crystal  symmetry  system  functional  remark  result
Hg2MgTe3  Imm2  -  PBEsol  -  Voigt–Reuss–Hill shear modulus 12.91 GPa; aggregate Young's modulus Y (VRH) 34.94 GPa; isotropic Poisson ratio (VRH) 0.353; longitudinal wave velocity of the polycrystalline aggregate 2.947 km s⁻¹; transverse sound velocity v_t of the polycrystalline aggregate 1.405 km s⁻¹
Sb2SSeTe  P21/m  -  rev-vdW-DF2  -  mean atomic volume 28.6 Å^3/atom
Fe3Co2Ni7  C2  -  PBEsol  -  unit cell dimension a 8.507 angstrom; b 4.945 angstrom; lattice constant c 6.035 angstrom; D_calc 9.108 g/cm^3; mean distance to the closest neighbouring atom 2.449 angstrom; ∠(a, c) of the conventional cell 90.50 degrees
Cu3Ge2Sc3Si (10-10)  P-62m  slab thickness = 16.7 Å  PBEsol  -  specific surface energy 1.87 J m⁻²
LiLuS2  R-3m  As_{S} center, 1 out of 14  PBEsol  -  substitution energy 3.33 eV
AuCu2  P63/mmc  V_{Cu}^× center (6-fold site), 36-atom simulation cell, Cu-rich chemical potentials  HSE06  doubtful: it includes the strain energy of another functional's geometry  E_f 0.27 eV
GaIr2Y5  Fmmm  Sn_{Ga} center, 1 out of 4  BEEF-vdW  -  average DOS within approximately ±0.4 eV of the Fermi level 0.953 states/eV per atom
ordered Cd0.25Zn0.75S  Pmn21  -  PBEsol  -  mean atomic volume 20.5 Å^3/atom
HgTe (mercury telluride)  P3221  Co_{Hg} center, x_Co = 16.7%  HSE06  -  calculated energy separation between the highest filled and lowest empty states 0.000 eV
In2MgNiRh4  P4/mmm  V_{Ni}^× center, cell size N_atoms = 32  r2SCAN  -  average DOS within approximately ±0.4 eV of the Fermi level 0.539 states/eV per atom; spin polarisation in the vicinity of the Fermi level -22.40 %; cell spin magnetic moment 6.668 μ_B; largest local magnetic moment (spin contribution) 1.168 μ_B
HgSe2Te  C2/m  nanosheet, 3 monolayers  GW (G0W0 from r2SCAN)  -  calculated energy gap 1.49 eV
CGaMo2  -  (10-10)-oriented film, ca. 8 Å thick  PBEsol  -  average DOS within approximately ±0.2 eV of the Fermi level 0.820 states/eV per atom